At the PBE level, PdBi₂ (I4/mmm, #139) shows a formation enthalpy of -0.21 eV per atom.